When BaLa2CuS5 in I4/mcm is calculated with r²SCAN, the centre of gravity of the occupied Cu 3d states with respect to the Fermi energy is -2.46 eV, the S 3p orbital occupancy per atom is 4.9 and the centre of gravity of the occupied S 3p states with respect to the Fermi energy is -2.27 eV.